## β-Si3N4(0001) slab capped with 6.0 OH/nm² and 6.0 NH/nm², etch step (*N)2(*NH)Si(OH) + HF(g) + NH3(g) → (*N)2SiF(OH)···*NH2 + NH3(g) (HF adding across the Si-N back bond (to *NH), with NH3 as the proton's relay), 1.50 nm² slab model
HSE06-D3(BJ)//r2SCAN+rVV10 with a CCSD(T) cluster correction results
remark: not checked against measurements; a proton is already shared or passed in the adsorbed state; the surface is metastable, as it has a lower form
coadsorption energy E_coads of both reactant molecules (negative = bound): -1.23 eV

## amorphous In-Ga-Zn-O (In:Ga:Zn = 1:2:1), O atom (neighbours Ga at 1.84 Å (which has 4 O), Zn at 1.91 Å (4 O), In at 2.15 Å (5 O)), non-defective cell, melt-quench realization 6, spectrum broadened by 1 eV, photon energies calibrated using the experimental ZnO peak
LAK with a full core hole on r2SCAN geometries results
remark: such values missed their lab check; a learned potential made the glass
oxygen K-edge XAS onset (0.25 Mb cross-section threshold): 531.90 eV
E_centroid (O K-edge XAS, 528–548 eV): 538.28 eV
O K-edge NEXAFS peak position (1st of 4): 533.8 eV
hν at the 2nd of 4 O K-edge absorption maxima: 536.1 eV
O K-edge absorption peak energy (3rd of 4 peaks): 542.0 eV
location of the 4th of 4 maxima in the O K-edge absorption cross-section: 545.2 eV

## RuHF4 + H2 → RuH2F3 + HF (gas-phase protonolysis)
transition-state theory with Eckart tunneling on ωB97M-V//ωB97X-D3(BJ) results
remark: this method missed its lab check on rates; a lower saddle may exist; one step's saddle wasn't found in DFT; needs a change of spin, so may be far slower
lg(k/cm³ molecule⁻¹ s⁻¹) for reaction on the quartet spin surface at 100 °C and p → ∞: -30.3
lg(k/cm³ molecule⁻¹ s⁻¹) for reaction on the quartet spin surface at 200 °C and p → ∞: -27.2
lg(k/cm³ molecule⁻¹ s⁻¹) for reaction on the quartet spin surface at 300 °C and p → ∞: -24.8
lg(k/cm³ molecule⁻¹ s⁻¹) for reaction on the quartet spin surface at 400 °C and p → ∞: -22.9

## decomposition of adsorbed SiHBr3 to adsorbed SiHBr2 and adsorbed Br on silicon-terminated HfSi(210) (indexed with b < c < a)
harmonic transition-state theory on optB88-vdW//rev-vdW-DF2 results
remark: the same calculation in rev-vdW-DF2 missed its lab check on barriers; the barrier may be too low, as DFT didn't follow the whole path; it probably has a faster way to split
log10 of the forward rate constant in s⁻¹ at 200 °C: 11.9
log10 of the forward rate constant in s⁻¹ at 300 °C: 12.0
log10 of the forward rate constant in s⁻¹ at 400 °C: 12.0
log10 of the reverse rate constant in s⁻¹ at 300 °C, per site at unit coverages: 2.4
log10 of the reaction probability per gas-surface collision at 300 °C: 0.0

## CuAu-ordered GaAlAs2 in P-4m2, No. 115, substitutional Nb impurity at the Ga site (NbGa), chemically ordered alloy
G₀W₀@r2SCAN + r2SCAN relaxation energies results
remark: less sure for a partly filled d or f shell; a charge may not be stable; not converged with the cell's size; not checked against measurements
(2+/+) thermodynamic transition level above the valence band edge: 0.25 eV

## hydroxylated monoclinic HfO2(001), with 7.6 bridging OH per nm², reaction O-H* + O-SiH(NMe2)2* → (O)2SiH(NMe2)* + HNMe2 (later ligand exchange; following O-H* + SiH(NMe2)3 → O-SiH(NMe2)2* + HNMe2; the grafted Si is bonded to one O of the surface), lateral cell size 1.06 nm²
rev-vdW-DF2//r2SCAN+rVV10 results
remark: not checked against measurements; the by-product is still bonded
reaction energy to the adsorbed products, before desorption: 0.25 eV
desorption energy of the gas-phase product: 0.67 eV

## hexagonal lanthanum sesquioxide in P-3m1, No. 164, O–O defect pair (O_i–O_i), charge -2, at a 6-fold site of O, C1 symmetry, local vibrational mode: the 2nd highest of 6, mostly of atoms other than the defect's O and O
DFT-r2SCAN results
share of the mode's kinetic energy (on an O 2.65 Å from the defect's O, the 4th highest in share of 4 such): 0.02

## entrance-channel complex of the gas-phase Ti(CH3)Cl3 + Cl → Ti(CH2)Cl3 + HCl abstraction, spin-1/2 state
ωB97M-V//ωB97X-D3(BJ) results
remark: not checked against measurements
H_rel (298 K, separated reactants as zero): -37.5 kJ mol⁻¹

## amorphous indium-gallium oxide (2:1 In:Ga), O atom (bonded to 2 In and 2 Ga; 2.54 Å from the defect) at interstitial H (charge +1; as a hydroxyl; nearest metals In at 2.5 Å, In at 2.7 Å, Ga at 2.7 Å, In at 2.7 Å and In at 2.9 Å)
DFT-r2SCAN results
remark: not checked against measurements; a learned potential made the glass; without the cell's charged background, about 0.2 eV higher per unit of positive charge; with the core hole its sign may differ
initial-state O 1s binding energy relative to the average for oxygen in the defect-free film: 0.44 eV
initial-state O 1s core-level binding energy shift relative to the same atom in the defect-free structure: 0.10 eV

## SiH3CH3* → CH3* + SiH3* on Si-precovered (14.4 nm⁻²) Ru/Si-terminated CsCl-type RuSi(110), lateral cell area: 0.97 nm²
harmonic transition-state theory on optB88-vdW//rev-vdW-DF2 results
remark: the same calculation in rev-vdW-DF2 missed its lab check on clean surfaces' barriers; the surface itself rearranges; the layer rearranges into a higher form than its reference, and a lower one may exist
log10 of the reverse rate constant in s⁻¹ at 300 °C, per site at unit coverages: -10.8

## Ga vacancy near the interface of Al2O3 on In0.5Ga0.5As(001) with As surface termination, IF 1, upper As-terminated (001) In0.5Ga0.5As face against Al2O3, depth 2.4 Å in In0.5Ga0.5As, NN: 4 As
HISS results
remark: one site in one model; shallow levels aren't counted; the defect moves or rebonds away from this site; includes a wider rearrangement of the stack
stable charge state at the VBM of In0.5Ga0.5As: 1 e
stable charge state at the CBM of In0.5Ga0.5As: -1 e

## interstitial H near SiO2 on polar Al0.25Ga0.75N faces, a-SiO2, 3.6 Å from interface 1 on metal-polar Al0.25Ga0.75N(0001), 1 O neighbours for q = +1, 1 Si neighbours for q = -1
DFT-HSE06 results
remark: one site in one model; the defect moves or rebonds away from this site; not converged with the cell's size; its depth differs with its charge; this method missed its lab check; includes rebonding
offset ΔQ of the potential energy minima in the configuration coordinate diagram, +1/-1: 21.9 amu^½ Å